{"formula": "rhombohedral AsTe₃", "sg": "R3̄m", "xc": "Meep, on r2SCAN+rVV10", "contrast of the mask's dense lines [%]": 99.9, "mask's difference in best focus between two pitches [nm]": 17.0}
{"formula": "Al2CS", "sg": "I-42d", "xc": "r2SCAN+rVV10", "bulk modulus [GPa]": 123}
{"formula": "A15 V₃Sb (310)", "xc": "DFT (r2SCAN)", "surface energy [J/m²]": 2.28}
{"formula": "cubic HfTi₃C₄", "sg": "Pm3̄m", "xc": "DFT (r2SCAN)", "ratio of the second-greatest to the greatest of the three principal plasma energies": 1, "share of sunlight that a flat surface absorbs [%]": 49, "transmittance of daylight through a film 10 nm thick [%]": 26, "plasmonic quality −ε1/ε2 at 633 nm": 0.00, "reflectance at 633 nm [%]": 47, "contrast of the reflectance between polarisations at 633 nm [points]": 0}
{"formula": "orthorhombic MgSnAsP (101)", "sg": "I2₁2₁2₁", "xc": "r2SCAN+rVV10", "surface energy [J/m²]": 0.90}
{"formula": "Ag4Mo5O17", "sg": "P-1", "xc": "Boltzmann equation in r2SCAN", "share of the lattice thermal conductivity that is tunnelling between modes at 300 K by the Boltzmann equation in r2SCAN [%]": 72.72, "mean width of the phonons, as a share of their frequency, in r2SCAN at 300 K [%]": 7.9}
{"formula": "orthorhombic La₃GaO₆", "sg": "Cmc2₁", "case": "temperature: 300, mass of: Ga, mass: 300.0", "xc": "Boltzmann equation in r2SCAN, with Ga's mass set to 300", "mean lattice thermal conductivity at 300 K by the Boltzmann equation in r2SCAN, with one element's mass changed [W/(m K)]": 3.08, "lattice thermal conductivity in its best direction at 300 K by the Boltzmann equation in r2SCAN, with one element's mass changed [W/(m K)]": 3.81, "lattice thermal conductivity in its worst direction at 300 K by the Boltzmann equation in r2SCAN, with one element's mass changed [W/(m K)]": 2.34, "ratio of the best direction's lattice thermal conductivity to the worst's at 300 K by the Boltzmann equation in r2SCAN, with one element's mass changed": 1.63, "mean lattice thermal conductivity with one isotope of each element at 300 K by the Boltzmann equation in r2SCAN, with one element's mass changed [W/(m K)]": 3.09, "mean width of the phonons, as a share of their frequency, at 300 K by the Boltzmann equation in r2SCAN, with one element's mass changed [%]": 2.64}
{"formula": "orthorhombic SrLu₂O₄ (strontium lutetium oxide)", "sg": "Cmcm", "case": "(130) surface", "xc": "DFT (r2SCAN)", "ionization energy [eV]": 4.20}